Calculated properties

Task: estimate the DFT-PBE result for a (110)-oriented surface of CdTe (cadmium telluride) (11.7 Å film).
Answer: surface energy 0.21 J/m²

Q: What does DFT-PBE give for EuY2Se4 (I-42d)?
A: The lattice constant a is 8.847 Å and the lattice constant c is 8.793 Å.

Task: estimate the PBE+D3(BJ) result for fluorine at the oxygen position (F_O) in sinoite (disilicon dinitride oxide) (1 in 6).
Answer: net spin moment of the cell 0.999 μB and largest spin moment on one atom 0.149 μB

Task: estimate the DFT (LDA) result for MgAl2N2(11-20) (R-3m) (9.1 Å film) (remark: doubtful: it includes the strain energy of another functional's geometry).
Answer: surface energy 2.07 J/m²

Q: What does DFT-PBE give for Al6P2SbAs3 (Cm)?
A: The volume is 23.6 Å³ per atom.

Q: What does DFT-PBE give for ScTaPbGe3 (C2)?
A: The energy of formation is -0.10 eV per atom.

Task: estimate the DFT-PBEsol result for AuAl(010) (P2_1/m) (7.0 Å film).
Answer: density of states within about 0.4 eV of the Fermi level 0.336 states/eV per atom

Task: estimate the DFT-HSE06 result for Mg2ZnSiO5 (Cmme).
Answer: computed band gap 4.01 eV

When AlAs (zincblende, F-43m) is measured, the electron affinity is 3.5 eV (298 K).
Q: What does PBE+D3 give for a (110)-oriented surface of AlAs (aluminum arsenide) (14.2 Å film)?
A: The electron affinity is 4.51 eV.

Q: What does DFT-PBE give for Sb4SeTe5(010) (C2/m) (6.3 Å film) (remark: doubtful: it includes the strain energy of another functional's geometry)?
A: The surface energy is 0.50 J/m².

As measured, BN (cubic, F-43m) has an electron affinity of -0.3 eV.
Q: What does TPSS give for a sheet of BN (boron nitride) (Fmm2) (3 layers)?
A: The electron affinity is 1.71 eV.

Task: estimate the WC result for the (10-10) surface of wurtzite GaSb (P63mc) (7.5 Å film) (remark: doubtful: it includes the strain energy of another functional's geometry).
Answer: surface energy 0.46 J/m²